| Crystal | Case | Functional | Remark | Result |
|---|---|---|---|---|
| α-cristobalite SiO2(101) with 4.9 F per nm², then modified (O replaced by 2 F: 3.7 per nm²) | recoil ejection of SiF3 from the surface, kick along the outward normal to the group SiF3 as a whole, which has 1 Si-O bond to the surface and whose Si lies 1.02 Å below the highest atom, 1.63 nm² cell at 0 K, one trajectory after a recoil of 10.96 eV, the departing fragment being the kicked atoms with any ligands that hung on them, less any that have broken away | r2SCAN molecular dynamics | - | force pulling the departing fragment back at t = 192.45 fs -2.33 eV/Å; force pulling the departing fragment back at t = 240.45 fs 0.65 eV/Å |
| hydrogen-terminated silicon (111) surface (one H per topmost atom) after uptake of 1.7 HF per square nanometer | recoil ejection of F from the surface, kick along the outward normal to the F atom, which has 1 F-Si bond to the surface and lies 0.10 Å below the highest atom, 1.15 nm² cell at 0 K, one trajectory after a recoil of 4.324 eV, the departing fragment being the kicked atoms with any ligands that hung on them, less any that have broken away | r2SCAN molecular dynamics | may be off, as the trajectory didn't conserve energy well | force pulling the departing fragment back at t = 8.28 fs 2.64 eV/Å; force pulling the departing fragment back at t = 17.27 fs 3.73 eV/Å; force pulling the departing fragment back at t = 35.27 fs 1.44 eV/Å; force pulling the departing fragment back at t = 56.27 fs 2.90 eV/Å; force pulling the departing fragment back at t = 101.27 fs 2.89 eV/Å; force pulling the departing fragment back at t = 218.27 fs 1.04 eV/Å |
| a-InGaZnO4 with OH (reconstructed) | recoil ejection of Zn from the surface, kick along the outward normal to the Zn atom, which has 4 Zn-O bonds to the surface and lies 1.66 Å below the highest atom, 1.16 nm² cell at 0 K, one trajectory after a recoil of 14.99 eV, the departing fragment being the kicked atoms with any ligands that hung on them, less any that have broken away | r2SCAN molecular dynamics | a learned potential made the glass | force pulling the departing fragment back at t = 70.69 fs 3.49 eV/Å; force pulling the departing fragment back at t = 90.19 fs -1.29 eV/Å; force pulling the departing fragment back at t = 111.19 fs 3.83 eV/Å; force pulling the departing fragment back at t = 154.89 fs -0.42 eV/Å |